Computed values

| compound | space group | system | theory | remark | result |
|---|---|---|---|---|---|
| Cu₅Sc | P6/mmm | Zn incorporated on the Cu sublattice (Zn_Cu) (6-fold site), 1 of 30 replaced | r2SCAN | - | lattice constant a 4.857 Å; lattice constant c 4.035 Å; mean distance from the doped site to its 6 nearest neighbours 2.474 Å; change in volume per atom 0.525 % |
| (112̄0) ordered InP₀.₇₅Sb₀.₂₅ surface | R3m | 6.4 Å thin film | PBEsol | - | surface energy 0.59 J/m2 |
| ordered SnSe₀.₂₅Te₀.₇₅ | Cmmm | neutral Se on the Te site (Se_Te) (site 2 of 2), 32-atom supercell, elemental reference states | r2SCAN+SOC | - | defect formation energy -0.32 eV |
| (110) Zn₄Pd₅Pt₄ surface | I4/m | 13.7 Å thin film | r2SCAN | - | surface energy 1.81 J/m2 |
| Nb2MoAlC2 | P3m1 | neutral Mo-on-Al antisite (next to 6 Al, 3 Mo and 3 Nb), 48-atom cell | HSE06 | - | density of states within about 0.4 eV of the Fermi level 0.317 states/eV per atom |
| SiS₂ | - | slab model of the (010) surface, ≈12-Å-thick layer | PBEsol | - | ionization energy 6.63 eV |
| (100) CuRh₃Mg₄ surface | I4/mmm | 4.4 Å thin film | r2SCAN+rVV10 | doubtful: it includes the strain energy of another functional's geometry | surface energy 1.62 J/m2 |
| Ta₂N | P3̄1m | B incorporated on the N sublattice (B_N) (site 2 of 2), 1 of 9 replaced | LDA | - | density of states within about 0.4 eV of the Fermi level 0.324 states/eV per atom |
| (110) Ir₃Nb₂Mg surface | P4/mmm | 4.1 Å thin film | optB88-vdW | - | work function 4.58 eV |
| GaZn₃Ag₁₂ | P4/mmm | neutral Zn on the Ag site (Zn_Ag) (site 3 of 5), 32-atom supercell, elemental reference states | PBEsol | - | defect formation energy -0.02 eV |
| Ruddlesden–Popper Sn₂Ba₃O₇ | - | Nb incorporated on the Sn sublattice (Nb_Sn), 1 of 4 replaced | DD-r2SCANH | - | calculated widest gap near the Fermi level 3.120 eV; calculated gap between filled and empty levels 1.329 eV; net spin moment of the cell 1 μB; largest spin moment on one atom 0.545 μB |
| ordered In₀.₇₅Ga₀.₂₅As₀.₇₅Sb₀.₂₅ | P1 | neutral interstitial Ga (Gaᵢ), 32-atom supercell, elemental reference states | HSE06 | doubtful: it includes the strain energy of another functional's geometry | defect formation energy 1.97 eV |
| CrZrB | P4/nmm | - | PBEsol | - | volume 12.6 Å³/atom |
| AlB₃N₂P₂ | Cm | isolated sheet, thickness of 2 layers | HSE12 | - | share of 589 nm light that the free film absorbs 0.000 %; share of 193 nm light that the free film absorbs 23.56 % |
| (100) SnNi₈As₂ surface | P1̄ | 8.2 Å thin film | LDA | - | work function 4.83 eV |
| 6R-TaS2 | R3m | Ti substituting for Ta (site 1 of 2), 1 in 8 | PET-OMat-S (machine-learned potential) | doubtful: it includes the strain energy of another functional's geometry | substitution energy -0.89 eV |
| Ti₅BaO₁₁ | P2₁/c | neutral Ti-site vacancy (V_Ti) (site 3 of 5), 68 atoms/cell | r2SCAN | - | mean outward shift of the defect site's first shell of neighbours 0.139 Å; largest shift of a host atom 0.455 Å |
| SnTaHfSe₆ | P3m1 | Nb incorporated on the Ta sublattice (Nb_Ta), 1 of 4 replaced | r2SCAN+D3(BJ) | - | lattice constant a 3.692 Å; lattice constant c 18.65 Å; mean distance from the doped site to its 6 nearest neighbours 2.648 Å; change in volume per atom 0.016 % |
| ordered In₀.₂₅Al₀.₇₅As₀.₂₅P₀.₇₅ | Pmm2 | - | MS2 | - | calculated band gap 1.75 eV |
| (001) In₅ZnRh₂ surface | P4₂/m | 3.6 Å thin film | r2SCAN | - | surface energy 1.26 J/m2 |
| Ir₆TaZr | P4/mmm | neutral Ir on the Zr site (Ir_Zr), 32-atom supercell, elemental reference states | MACE-MPA-0 (machine-learned potential) | - | defect formation energy 3.58 eV |
| (010) GaPd₂Sr₂ surface | C2/c | 11.9 Å thin film | HSE06 | doubtful: it includes the strain energy of another functional's geometry | surface energy 0.82 J/m2 |
| Ni₂Pt₂W | C2/m | neutral interstitial H atom (Hᵢ), 30-atom supercell, elemental reference states | r2SCAN | - | defect formation energy 0.30 eV |
| Al₂In₄N₃P₃ | Cm | neutral N-site vacancy (V_N) (2-fold site), 36 atoms/cell | HSEsol | - | density of states within about 0.4 eV of the Fermi level 0.093 states/eV per atom |
| CrScO₄ | Cmcm | Mn incorporated on the Cr sublattice (Mn_Cr), 1 of 6 replaced | HSE06 | doubtful: it includes the strain energy of another functional's geometry | substitution energy 1.65 eV |
| Ga2AlAs3 | Cc | (010) surface, 6.9 Å film | LDA | - | calculated smallest direct gap 1.289 eV |
| ordered Ta₀.₂₅Nb₀.₇₅NiPt | Pmm2 | - | MS-PBEl | doubtful: it includes the strain energy of another functional's geometry | energy of formation -0.52 eV/atom |
| (100) ordered HgSe₀.₂Te₀.₈ surface | I4̄ | 10.2 Å thin film | r2SCAN | - | calculated smallest direct gap 1.526 eV |
| SiO₂ | P6₃22 | Au incorporated on the Si sublattice (Au_Si), 1 of 12 replaced | evGW@r2SCAN | - | calculated gap between filled and empty levels 4.167 eV |
| InGe₆Te₈ | R3̄ | isolated sheet, thickness of 2 layers | r2SCAN | - | density of states within about 0.2 eV of the Fermi level 0.525 states/eV per atom |
| (100) Zn₂PdZr₂ surface | P4/mbm | 10.0 Å thin film | MACE-MPA-0 (machine-learned potential) | - | surface energy 1.38 J/m2 |
| Al₃Zr₁₂Mg | P4/mmm | Sn incorporated on the Al sublattice (Sn_Al) (site 1 of 2), 1 of 6 replaced | r2SCAN+rVV10 | - | substitution energy -0.40 eV |